Crystal; Case; Theory; Remark; Result
hydroxylated (101) surface of α-cristobalite SiO2, 4.9 OH nm⁻², all single silanols; "reaction O-SiMe3* + AlCl3 → O-AlCl2* + SiMe3Cl (inhibitor's displacement; following O-H* + SiMe3(NMe2) → O-SiMe3* + HNMe2; the grafted Si is bonded to one O of the surface), 1.63 nm² surface cell"; ωB97M-V//r²SCAN+rVV10; "not checked against measurements; other bonds change too"; "reaction energy (from the separated reactants to the separated products) -0.81 eV; reaction energy (from the separated reactants to the adsorbed products, before desorption) -1.43 eV; desorption energy of the gaseous product 0.62 eV"
reaction Mo(PhEt)2* + O* → Mo(PhEt)* + cyclo[C(CH2CH3)(O)CHCHCHCHCH]* on Mo(321); PhEt: ethylbenzene; RPBE//rev-vdW-DF2; this method puts whole depositions too far uphill; reaction energy (each species adsorbed separately) 1.40 eV
reaction CH3CH(O)CH2NCH2(a) → CH3CH(O)CH2NCH(a) + H(a) on δ-Ni2Si(100), Ni termination, b < a < c axis convention; -; rev-vdW-DF2; not checked against measurements; reaction energy (each species adsorbed separately) 0.06 eV
the reaction CH3CHCHC(CH3)O* → CH3CCHC(CH3)O* + H* on Al/Sc-terminated Al3Sc(111); -; RPBE//rev-vdW-DF2; not checked against measurements; reaction energy (each species adsorbed separately) -0.06 eV
otherwise H-terminated Si(001)-(2×1); "reaction SiH3* + H* → SiH2* + H2(g) (elimination from an adsorbed fragment; the group's H leaves with the other site's H) at the two atoms of one dimer (Si-SiH3 and Si-H), 2.36 nm² surface cell"; HSE06-D3(BJ)//r²SCAN+rVV10; not checked against measurements; reaction energy (to the separated products, at the best site found) 1.44 eV
reaction cyclo[CCH2CHCHCHCHCHCH]* → CH2CCHCHCHCHCHCH* on Al-terminated θ-CuAl2(001); -; rev-vdW-DF2; not checked against measurements; reaction energy (each species adsorbed separately) -0.73 eV
*SiCl3F → *SiCl3 + *F on the Co/Si-terminated CoSi(100) facet; -; RPBE//rev-vdW-DF2; not checked against measurements; reaction energy (each species adsorbed separately) -0.64 eV
H2O2* + Cl* -> OOH* + HCl* on Ir (111); -; r²SCAN+rVV10//rev-vdW-DF2; not checked against measurements; reaction energy (each species adsorbed separately) 1.30 eV
clean Si(001)-(2×1) surface; "reaction SiH2Cl2(g) → SiHCl2* + H* (dissociative adsorption; SiHCl2 goes to the Ge atom and H to the Si atom) at neighbouring atoms of two dimers in one row (bare Si and bare Ge), 2.36 nm² surface cell"; RPBE//r²SCAN+rVV10; "not checked against measurements; the path was followed in a higher electronic state"; reaction energy (from the separated reactants to the product) -0.89 eV
reaction N(CH3)2(a) → CH3NCH2(a) + H(a) on PtSi(011), Si termination, b < a < c axis convention; -; rev-vdW-DF2; not checked against measurements; reaction energy (each species adsorbed separately) 0.02 eV
*IrI3 → *IrI2 + *I on the Al/Ir-terminated IrAl(110) facet; -; optB88-vdW//rev-vdW-DF2; this method puts whole depositions too far uphill; reaction energy (each species adsorbed separately) -0.41 eV
the reaction NHNH* → NHN* + H* on N/Ti-terminated TiN(100); -; rev-vdW-DF2; not checked against measurements; reaction energy (each species adsorbed separately) 0.93 eV
hydroxylated monoclinic HfO2(001), with 7.6 bridging OH per nm²; etch step *Hf + *OH + HCl(g) + H2O(g) → *Hf-Cl + H2O(g) + H2O(g) (HCl turning OH into H2O, with H2O as the proton's relay), 1.06 nm² surface cell; HSE06-D3(BJ)//r²SCAN+rVV10; not checked against measurements; "reaction energy (from the separated reactants to the separated products) 0.11 eV; reaction energy (from the separated reactants to the separated products, at the best site found) -0.06 eV; reaction energy (from the separated reactants to the adsorbed products, before desorption) -1.79 eV"
ring cleavage of surface-bound cyclo[CCCCH(O)CH] to give the open-chain species CCHCH(O)CC* on Ru(10-15); -; optB88-vdW//rev-vdW-DF2; not checked against measurements; reaction energy (each species adsorbed separately) -0.69 eV
reaction Rh(CH2CHCHCH2)(Cp)* + H* → Rh(CH2CHCHCH2)* + CpH* on Rh(211); -; optB88-vdW//rev-vdW-DF2; this method puts whole depositions too far uphill; reaction energy (each species adsorbed separately) -0.97 eV
the reaction Al(C2H5)3Cl* + Rh(PF3)2* → Al(C2H5)2Cl* + Rh(C2H5)(PF3)2* on Al/Rh-terminated RhAl(110); -; r²SCAN+rVV10//rev-vdW-DF2; this method puts whole depositions too far uphill; reaction energy (each species adsorbed separately) -0.49 eV
dissociation of adsorbed CH2OH into adsorbed CHOH and an adsorbed H atom on Al-terminated γ-TiAl(110); -; RPBE//rev-vdW-DF2; not checked against measurements; reaction energy (each species adsorbed separately) 0.25 eV
reaction Ni(EtCp)2* → Ni(cyclo[C(CHCH3)CHCHCHCH])(EtCp)* + H* on Si-terminated NiSi2(111); -; optB88-vdW//rev-vdW-DF2; this method puts whole depositions too far uphill; reaction energy (each species adsorbed separately) -0.35 eV
clean (110) facet of W; "reaction [C4H12NSi]* + MoCp2H2 → H* + [C4H12NSi]MoH(C5H5)2* (MoCp2H2 = bis(cyclopentadienyl)dihydridomolybdenum) at a full inhibitor layer of bis(dimethylamino)dimethylsilane (bound by SiMe2(NMe2)2 → SiC4H12N* + C2H6N*; 1.3 per nm²), 1.48 nm² supercell"; r²SCAN+rVV10; "not checked against measurements; other bonds change too"; reaction energy (from the separated reactants to the adsorbed products) -0.30 eV
amorphous InGaZnO4 with a surface OH density of 6.9 nm⁻²; reaction O-H* + BCl3 → O-BCl2* + HCl (first ligand exchange), 1.16 nm² supercell; HSE06-D3(BJ)//r²SCAN+rVV10; "not checked against measurements; one patch of a glass that a learned potential made"; reaction energy (from the separated reactants to the separated products, at the best site found) -1.35 eV
hydroxylated m-ZrO2(-111) with 4.5 bridging OH/nm²; "reaction O-H* + MoCl5 → O-MoCl4* + HCl at a full inhibitor layer of (dimethylamino)trimethylsilane (bound by SiMe3(NMe2) + H* → SiC3H9* + C2H7N; 3.0 per nm²), less one molecule per cell,, 1.33 nm² supercell"; r²SCAN+rVV10; not checked against measurements; "reaction energy (from the separated reactants to the adsorbed products) -1.97 eV; reaction energy (from the separated reactants to the separated products) -2.06 eV"
Si27C18O45H54 model of organosilicate glass (SiCOH) with a methyl-to-silicon ratio of 2:3; reaction Si-CH3 + CH3OH → Si-OCH3 + CH4 of one molecule with one Si-CH3 bond, at one 1.84 Å bond picked for a low transition state and for a low product, with the attacked Si bonded to 3 O and 1 C, and the leaving C to 3 H and 1 Si at angles of 109°, 112° and 112° to the bond; r²SCAN on r²SCAN+rVV10 geometries; "the same calculation in r2SCAN+rVV10 missed its lab check on reaction energies; the glass is a bond-switching model"; reaction energy (from the free gas and the empty glass, with the by-product removed to the gas, negative if favourable) -1.34 eV
reaction Rh(acac)(CO)2* → Rh(CO)2* + acac* on Si-terminated MnP-type RhSi(011) (axes b < a < c); acac: acetylacetonate; optB88-vdW//rev-vdW-DF2; this method puts whole depositions too far uphill; reaction energy (each species adsorbed separately) -0.85 eV
PSG with a cation fraction P/(P + Si) of 1/9 (model Si32P4O74); reaction P-O + H2 → P-H + H-O of one molecule with one P-O bond, one representative bond, r = 1.57 Å, attacked atom P (neighbors O ×4), leaving atom O (neighbors P ×1, Si ×1, bond angle 153°); PBE0-D3(BJ) on r²SCAN+rVV10 geometries; "the same calculation in r2SCAN+rVV10 missed its lab check on reaction energies; the glass is a bond-switching model"; reaction energy (from the free gas and the empty glass, negative if favourable) 0.32 eV
reaction Mo((CH3)3CNH)((CH3)3CN)(NH2)* + H* → Mo((CH3)3CN)(NH2)* + (CH3)3CNH2* on Mo/N-terminated β-Mo2N(001); -; optB88-vdW//rev-vdW-DF2; "this method puts whole depositions too far uphill; the program warned about an electronic state"; reaction energy (each species adsorbed separately) 0.11 eV
amorphous Ta2O5 with 4.7 OH/nm²; "reaction O-[C3H9Si]* + MoCl5 → O-MoCl4* + [C3H9Si]Cl at a full inhibitor layer of (dimethylamino)trimethylsilane (bound by SiMe3(NMe2) + H* → SiC3H9* + C2H7N; 3.9 per nm²), 1.27 nm² supercell"; rev-vdW-DF2//r²SCAN+rVV10; "not checked against measurements; one patch of a glass that a learned potential made; other bonds change too; the slab has a lower form"; "reaction energy (from the separated reactants to the adsorbed products) 1.65 eV; reaction energy (from the separated reactants to the separated products) -0.80 eV"
clean (111) facet of Cu; "reaction Ru(tmm)(CO)3 → Ru(tmm)(CO)2* + CO* (Ru(tmm)(CO)3 = tricarbonyl(trimethylenemethane)ruthenium) at a full inhibitor layer of 1-octanethiol (bound by OctSH → C8H17S* + ½ H2; 6.1 per nm²), less one molecule per cell,, 1.48 nm² supercell"; optB88-vdW//r²SCAN+rVV10; "not checked against measurements; the inhibitors move aside, over an unknown barrier"; reaction energy (from the separated reactants to the adsorbed products) 2.56 eV
surface step AlH(CH3)2* + RuCl4* → AlH(CH3)2Cl* + RuCl3* on the aluminum-terminated (100) face of RuAl; -; r²SCAN+rVV10//rev-vdW-DF2; "this method puts whole depositions too far uphill; a bond is so stretched that an adsorbate may be little more than its pieces"; reaction energy (each species adsorbed separately) -0.05 eV
the reaction HI* → H* + I* on Si-terminated IrSi(011) (axes b < a < c); -; rev-vdW-DF2; not checked against measurements; reaction energy (each species adsorbed separately) -1.36 eV
the reaction CH3N(CH3)CH2CHN(CH2)CH3* → CH3N(CH3)CH2CN(CH2)CH3* + H* on Al/Co-terminated CoAl(110); -; optB88-vdW//rev-vdW-DF2; not checked against measurements; reaction energy (each species adsorbed separately) -0.14 eV
a-Al2O3 (F coverage: 7.2 nm⁻²); reaction MoOCl4 → MoOCl3* + Cl*, 1.11 nm² supercell; rev-vdW-DF2//r²SCAN+rVV10; "not checked against measurements; one patch of a glass that a learned potential made; the slab has a lower form"; reaction energy (from the separated reactants to the adsorbed products) -0.86 eV
native oxide of tungsten, modeled as amorphous WO3 with 4.1 OH per nm²; "reaction O-H* + HfCl4 → O-HfCl3* + HCl at a full inhibitor layer of bis(dimethylamino)dimethylsilane (bound by SiMe2(NMe2)2 + 2 H* → SiC4H13N* + C2H7N; 2.0 per nm²), less one molecule per cell,, 1.46 nm² supercell"; optB88-vdW//r²SCAN+rVV10; "not checked against measurements; one patch of a glass that a learned potential made"; "reaction energy (from the separated reactants to the adsorbed products) -2.12 eV; reaction energy (from the separated reactants to the separated products) -1.62 eV"